Simulation summary

crystal, space group, case, experiment, theory, remark, result
In₂O₂Te, I4/mmm, using the Bi₂O₂Te cell parameters, -, LAK, -, density of states within about 0.2 eV of the Fermi level 0.438 states/eV per atom
C₂TaTi, P4/mmm, -, -, optB88-vdW, -, density of states within about 0.2 eV of the Fermi level 0.303 states/eV per atom; mean Fermi velocity 6.763 10⁵ m/s; shear modulus (Hill average) 214.0 GPa; Young's modulus (Hill average) 515.9 GPa; elastic constant C11 567.5 GPa; elastic constant C12 181.2 GPa
CoNi₃O₄, Cmmm, "uniaxially strained by +3% along [001], zero transverse strain", -, AM05, -, density of states within about 0.2 eV of the Fermi level 1.464 states/eV per atom; spin polarisation near the Fermi level -55.43 %; largest spin moment on one atom 2.531 μB
Mg₂P₂Pb, P-4m2, -, -, vdW-DF-cx, -, density of states within about 0.2 eV of the Fermi level 0.431 states/eV per atom
ReSe₂SnTe₂, Pm, external pressure of 1.5 GPa, -, DFT-r2SCAN, -, density of states within about 0.2 eV of the Fermi level 0.426 states/eV per atom
WC-type MoP, -, -0.5% biaxial strain parallel to (0001), -, DFT-PBEsol, -, "density of states within about 0.2 eV of the Fermi level 0.373 states/eV per atom; mean Fermi velocity 6.460 10⁵ m/s; energy relative to the unstrained cell 0.937 meV/atom; mean in-plane stress, positive in tension -2.025 GPa"
cubic perovskite SrNbO3, Pm-3m, +1% uniaxial strain along [001], -, revTPSS, doubtful, density of states within about 0.2 eV of the Fermi level 0.236 states/eV per atom
Ge₄SiSn₅, Cm, -, -, DFT-PBEsol, -, density of states within about 0.2 eV of the Fermi level 0.071 states/eV per atom
AsCd₃P, Pmm2, -, -, DFT-PBEsol, -, density of states within about 0.2 eV of the Fermi level 0.111 states/eV per atom
CuZr, Pm-3m, -, -, RPBE, -, density of states within about 0.2 eV of the Fermi level 1.446 states/eV per atom; mean Fermi velocity 2.782 10⁵ m/s
CdSe, Fm-3m, -, -, PBE+D3, doubtful, density of states within about 0.2 eV of the Fermi level 0.179 states/eV per atom
NiZr₂, I4/mcm, external pressure of 4.5 GPa, -, RPBE, -, density of states within about 0.2 eV of the Fermi level 0.981 states/eV per atom
WSiC2, P3m1, -, -, PW91, -, density of states within about 0.2 eV of the Fermi level 0.384 states/eV per atom
CoPd, R-3m, uniaxial [0001] strain of -1%, "unstrained CoPd (phase not stated): ordered moment = 1.97 μB (for Co, neutron diffraction)", DFT-PBE, -, density of states within about 0.2 eV of the Fermi level 1.065 states/eV per atom; mean Fermi velocity 3.618 10⁵ m/s; spin polarisation near the Fermi level -74.50 %; largest spin moment on one atom 1.962 μB
NbS₂Te₂W, P-6m2, -, -, PBE+D3(BJ), -, density of states within about 0.2 eV of the Fermi level 0.663 states/eV per atom
Cr3Si, Pm-3n, "+2% biaxial strain in the (110) plane, other dimensions held", -, DFT-PBEsol, -, "density of states within about 0.2 eV of the Fermi level 0.723 states/eV per atom; energy relative to the unstrained cell 16.50 meV/atom; mean in-plane stress, positive in tension 11.63 GPa"